{"compound": "BaNiSn", "space_group": "Pnma", "method": "r²SCAN", "per-atom electron population of the occupied Ba(5p) states": 6.0, "barycentre of the filled part of the Ba 5p band referenced to the Fermi energy [eV]": -13.96, "per-atom electron population of the occupied Ni(3d) states": 9.0, "barycentre of the filled part of the Ni 3d band referenced to the Fermi energy [eV]": -1.63, "per-atom electron population of the occupied Sn(5s) states": 1.7, "barycentre of the filled part of the Sn 5s band referenced to the Fermi energy [eV]": -7.36}
{"compound": "Na2SrThCl8", "space_group": "P2/m", "method": "r2SCAN+rVV10", "me* (9° from [100]) [m0]": 37}
{"compound": "AlCrF6", "space_group": "R-3", "method": "HSE06", "calculated smallest direct gap [eV]": 5.62}
{"compound": "AsPSiZn", "space_group": "I212121", "method": "r²SCAN", "main component Vzz of the EFG tensor at As [×10²¹ V/m²]": -13.7, "ηQ(As)": 0.86, "As NQCC (absolute value) [MHz]": 103, "highest As NQR frequency [MHz]": 57.3, "main component Vzz of the EFG tensor at P [×10²¹ V/m²]": -5.66, "ηQ(P)": 0.81}